Computed values

compound	space group	functional	result
CsPu(PO₄)₂	P-3, No. 147	r2SCAN meta-GGA	electron DOS effective mass 21 m₀; CB effective density of states at room temperature 2.4e+21 cm^-3; CB1–CB2 separation within the CBM spin channel 0.30 eV; exchange splitting between the conduction band minima of the two spin channels 0.46 eV; hole effective mass 5.5 m₀; hole density-of-states effective mass 8.8 m₀
CuBeGaSe₃	Cm, No. 8	r2SCAN meta-GGA	electron DOS effective mass 0.17 m₀; CB effective density of states at room temperature 1.8e+18 cm^-3; ΔE to next CB 1.48 eV; hole effective mass 0.75 m₀; hole density-of-states effective mass 2.4 m₀; effective valence band density of states (300 K) 9.5e+19 cm^-3
Cs₂PdCl₂F₂	Cmmm, No. 65	r2SCAN+rVV10	electron DOS effective mass 3.7 m₀; CB effective density of states at room temperature 1.8e+20 cm^-3; ΔE to next CB 2.94 eV; hole effective mass 5.4 m₀; hole density-of-states effective mass 6.2 m₀; effective valence band density of states (300 K) 3.8e+20 cm^-3
MgIn2(BO3)2	P-1	r2SCAN meta-GGA	electron DOS effective mass 0.94 m₀; CB effective density of states at room temperature 2.3e+19 cm^-3; ΔE to next CB 2.24 eV; hole effective mass 2.3 m₀; hole density-of-states effective mass 3.9 m₀; effective valence band density of states (300 K) 1.9e+20 cm^-3